## MgY₂Ga₂(100) (P4/mbm), d_slab = 14.6 Å
HISS+SOC results
remark: doubtful: it includes the strain energy of another functional's geometry
E_surf: 1.4 J m-2

## PtAu5 (Cmmm), (010) surface, 11.9 Å film
HSE03 results
remark: doubtful: it includes the strain energy of another functional's geometry
E_surf: 1.0 J m-2

## RbHS(100) (Cmcm), d_slab = 9.8 Å
DFT-HSE06 results
E_surf: 0.1 J m-2

## TiCoPtGa(100) (I-4m2), d_slab = 9.6 Å
DFT-r2SCAN results
E_surf: 2.3 J m-2

## layered LiMoO₂(10-10) (R-3m), d_slab = 4.0 Å
DFT-PBEsol results
E_surf: 1.9 J m-2

## V₂RhC(11-20) (P6₃/mmc), d_slab = 4.2 Å
PET-OMat-S (machine-learned potential) results
E_surf: 2.8 J m-2

## Ti₃Se₄(010) (C2/m), d_slab = 3.5 Å
DFT-HSE06 results
remark: doubtful: it includes the strain energy of another functional's geometry
E_surf: 0.4 J m-2

## FePd₅(010) (Cmmm), d_slab = 22.9 Å
SOGGA results
remark: doubtful: it includes the strain energy of another functional's geometry
E_surf: 1.9 J m-2

## ordered GeS₀.₂Se₀.₆Te₀.₂(11-20) (R3m), d_slab = 4.0 Å
BLYP results
remark: doubtful: it includes the strain energy of another functional's geometry
E_surf: 0.0 J m-2

## Sc₂InN₃(001) (Cmcm), d_slab = 4.5 Å
r²SCAN+D3(BJ)-ATM results
E_surf: 1.3 J m-2

## PdCuSn(001) (I4/mmm), d_slab = 20.3 Å
r²SCAN+SOC results
E_surf: 0.8 J m-2

## Ca₆Mg₂O(111) (Fm-3m), d_slab = 17.5 Å
MACE-MPA-0 (machine-learned potential) results
E_surf: 0.4 J m-2